Simulation summary

ordered W0.75Mo0.25Se2 [Pmm2, no. 25], pressure: 1.5 GPa by GFN1-xTB (tight binding) -> volume 18.5 Å³ per atom
ZrTlAlAs2 [P-4m2] by PET-OMat-S (machine-learned potential) -> lowest optical phonon at the zone centre (negative if imaginary) 38.76 cm⁻¹
ordered Ge0.5Si0.5O2 [Cmmm, no. 65], +2% uniaxial deformation along [100], cell otherwise fixed by DFT (LDA) -> energy relative to the unstrained cell 5.652 meV/atom, uniaxial stress, positive in tension 11.06 GPa
ordered AlP0.5As0.5 [R3m, no. 160], (0001)-plane biaxial strain: -2.4% by GFN1-xTB (tight binding) -> lowest optical phonon at the zone centre (negative if imaginary) 62.14 cm⁻¹